Calculations on initially clean anatase TiO2(101) after adsorption of 7.8 HCl/nm² (A = 1.16 nm² per surface cell) with r2SCAN+rVV10 (remark: a rebuilt layer, which a real surface needn't reach; from a provisional projection) yield a mean ICOHP of remaining oxygen–titanium back bonds after the modification at surface O attached to 1 added H of -3.94 eV.